Calculated properties

compound & symmetry & method & remark & energy relative to the composition-weighted average of Sr2BaBN3 and Pb2BaBN3 in their P4/mmm forms [meV atom⁻¹] \\
\hline
SrPbBaBN3 & I4/mmm & vdW-DF3-opt1 & doubtful: the cell and its end members may not have kept one structure & -32.10 \\
SrPb3Ba2B2N6 & I4mm & vdW-DF3-opt1 & doubtful: the cell and its end members may not have kept one structure & -33.58 \\